{"compound": "LiSc₃Pd₄ intermetallic", "space_group": "Im-3m, cubic", "method": "LDA", "atomic volume [Å^3/atom]": 15.9}
{"compound": "lead cadmium tin sulfide Pb₂CdSn₂S₅", "space_group": "R-3m, rhombohedral", "system": "-1.5% biaxial strain in the (0001) plane", "method": "r2SCAN", "unit-cell edge length a [Å]": 4.052, "c [Å]": 50.96, "theoretical density [g/cm³]": 6.356, "mean NN distance [Å]": 2.870, "shortest Sn–neighbor distance in the first coordination shell [Å]": 2.883, "maximum first-shell Sn–neighbour separation r_max [Å]": 2.899}
{"compound": "potassium gold carbide KAuC₂", "space_group": "P4₂/mmc, tetragonal", "method": "evGW@r²SCAN", "calculated energy band gap [eV]": 4.05}
{"compound": "Ta₃W intermetallic", "space_group": "Cmcm, orthorhombic", "method": "r2SCAN", "theoretical density [g/cm³]": 17.34, "mean NN distance [Å]": 2.810, "unit-cell edge length a [Å]": 6.539, "unit-cell edge length b [Å]": 9.220, "c [Å]": 4.618, "average Ta-site bond length (8 nearest neighbors) [Å]": 2.832}